Computed values

Task: estimate the HSE06 result for Al on Mg's site in Mg2CdZnSe4 (I-42m).
Answer: (+1/0) level relative to the valence band maximum 2.68 eV and (+1/0) level's depth below the conduction band minimum 0.04 eV

Q: What does r2SCAN with HSE06 band edges give for the oxygen vacancy in Bi12SiO20 (No. 197) (8c lattice site at (0.41, 0.41, 0.41) in reduced coordinates)?
A: The no. of unpaired e⁻ (charge +2) is 0.00, the no. of unpaired e⁻ (charge +1) is 1 and the no. of unpaired e⁻ (charge 0) is 0.00.

Task: estimate the r2SCAN with HSE06 band edges result for O vacancy in BaWTeO5F2 (P21/c) (site 4e at 0.29 0.51 0.41, in the growth that favours it most) (remark: further charges may be stable).
Answer: formation energy ΔEf with the Fermi level at the center of the bandgap 1.00 eV

Task: estimate the r2SCAN+U result for the (001) face of SrV3O8 (No. 12) (top layer a half layer of Sr, then O).
Answer: on-site magnetic moment μ of the outermost V atoms 0.03 μB

Q: What does r2SCAN+rVV10 with HSE06 band edges give for a native beryllium interstitial in CdBeTe2 (No. 122) (at the allowed chemical potentials that minimize its formation energy) (remark: further charges may be stable)?
A: The formation energy ΔEf with the Fermi level at the center of the bandgap is 3.18 eV.

Task: estimate the DD-RSH-CAM result for the copper vacancy in ordered CuGa0.5Al0.5Te2 (No. 82) (2c lattice site at (0, 0.5, 0.25) in reduced coordinates).
Answer: (0/-1) level relative to the valence band maximum 0.04 eV and (0/-1) level's depth below the conduction band minimum 1.86 eV

Q: What does r2SCAN with HSE06 band edges give for hydrogen at an interstitial site in Zn3Mo2O9 (No. 11)?
A: The emission FWHM at room temperature for hole capture in charge state 0 is 0.74 eV.

Q: What does r2SCAN give for the (001) face of Mg2CrIr5B2 (No. 127) (top layer Mg0.5CrB0.5 (out of Mg2CrB2), then 5 Ir and, on the other side, top layer Mg1.5B1.5 (out of Mg2CrB2), then 5 Ir)?
A: The mean surface excess energy per unit area is 2.78 J m⁻² and the mean direction-averaged surface stress (tensile positive) is 2.2 N/m.

Task: estimate the r2SCAN with HSE06 band edges result for chromium incorporated on the zirconium sublattice in orthorhombic-I ZrO2 (No. 61).
Answer: no. of unpaired e⁻ (charge +2) 0.00, no. of unpaired e⁻ (charge +1) 1, no. of unpaired e⁻ (charge 0) 2, no. of unpaired e⁻ (charge -1) 3 and no. of unpaired e⁻ (charge -2) 4

Q: What does r2SCAN give for the (110) surface of La3SnO2 (I4/mmm) (ending in half a plane of La over LaSnO2)?
A: The surface relaxation Δz of the outer La atoms (relative to the slab center, outward positive) is -0.42 Å.

Task: estimate the r2SCAN result for the lanthanum vacancy paired with hydrogen at an interstitial site in A-type La2O3 (remark: the host may rearrange around v_La–H_i(+1); the host may rearrange around v_La(0)).
Answer: binding energy Eb ((V(La)–H(i))• from V(La)× + H(i)•, positive if bound) 1.17 eV

Task: estimate the r2SCAN+rVV10 with HSE06 band edges result for a native sodium interstitial in NaDySe2 (No. 166) (at the allowed chemical potentials that minimize its formation energy).
Answer: formation energy ΔEf with the Fermi level at the center of the bandgap 0.12 eV

Task: estimate the HSE06 result for nitrogen incorporated on the oxygen sublattice paired with nitrogen incorporated on the oxygen sublattice in B1 MgO (remark: N_O–N_O(+4) may not be converged).
Answer: (+4/+3) level relative to the valence band maximum 0.20 eV and (+4/+3) level's depth below the conduction band minimum 6.34 eV

Task: estimate the HSE06 result for silicon incorporated on the hafnium sublattice paired with a native oxygen interstitial in ordered Hf0.5Zr0.5O2 (No. 7) (alloy in an ordered configuration).
Answer: metastable (+2/+1) level relative to the valence band maximum 1.29 eV, metastable (+2/+1) level's depth below the conduction band minimum 4.30 eV, metastable (+1/0) level relative to the valence band maximum 1.22 eV, metastable (+1/0) level's depth below the conduction band minimum 4.36 eV, metastable (0/-1) level relative to the valence band maximum 2.95 eV and metastable (0/-1) level's depth below the conduction band minimum 2.64 eV

Q: What does r2SCAN+rVV10 with HSE06 band edges give for a cadmium-on-cesium antisite defect in CsCdAsSe3 (No. 14) (at the allowed chemical potentials that minimize its formation energy)?
A: The formation energy ΔEf with the Fermi level at the center of the bandgap is 1.97 eV.

Task: estimate the PBE0 result for germanium incorporated on the aluminum sublattice paired with the aluminum vacancy in wurtzite AlN (No. 186) (remark: v_Al can rearrange into a lower defect).
Answer: binding energy Eb ((Ge(Al)–V(Al))•• from Ge(Al)• + V(Al)•, positive if bound) -0.51 eV, binding energy Eb ((Ge(Al)–V(Al))• from Ge(Al)• + V(Al)×, positive if bound) 0.27 eV, binding energy Eb ((Ge(Al)–V(Al))× from Ge(Al)• + V(Al)′, positive if bound) 0.89 eV, binding energy Eb ((Ge(Al)–V(Al))′ from Ge(Al)• + V(Al)′′, positive if bound) 1.29 eV and binding energy Eb ((Ge(Al)–V(Al))′′ from Ge(Al)• + V(Al)′′′, positive if bound) 1.74 eV

Q: What does r2SCAN with HSE06 band edges give for fluorine incorporated on the oxygen sublattice in scheelite-type BaWO4 (No. 88)?
A: The emission FWHM at room temperature for hole capture in charge state 0 is 0.75 eV.

Q: What does r2SCAN+rVV10 give for LiBrO3 (No. 4)?
A: The rigid-layer exfoliation energy is 21.5 meV Å⁻², the stacking period per layer in the parent crystal is 5.45 Å and the closest interlayer contact distance is 3.00 Å.

Task: estimate the r2SCAN result for the (100) face of Ba2YCu5S6 (No. 12) (top layer Ba, then S, from the bulk band edges).
Answer: VBM depth below vacuum 2.48 eV

Q: What does r2SCAN give for the (10-1) face of RbCrO3Cl (No. 14) (top layer Cl, then a half layer of O and CrO)?
A: The surface relaxation Δz of the outer Cl atoms (relative to the slab center, outward positive) is -0.01 Å.

Q: What does r2SCAN give for the (001) face of La2Ni4GaSb3 (No. 115) (top layer a half layer of La, then Ni)?
A: The vacuum work function is 2.26 eV.

Task: estimate the r2SCAN result for the neutral indium vacancy in Rh2O3(III)-type In2O3 (Wyckoff 8c, x = 0.0, y = 0.24, z = 0.82, indium-rich).
Answer: defect formation energy without geometry optimisation 10.40 eV and change in net magnetisation 1 μB

Task: estimate the r2SCAN result for beryllium incorporated on the gallium sublattice paired with the arsenic vacancy in CuAu-I ordered In0.5Ga0.5As (alloy in an ordered configuration).
Answer: metastable (+2/+1) level relative to the valence band maximum 0.03 eV

Q: What does HSE06 give for the (100) face of Cu2CdGeSe2S2 (No. 5) (top layer a half layer of Cu, then SeS, from the bulk band edges)?
A: The VBM depth below vacuum is 5.37 eV.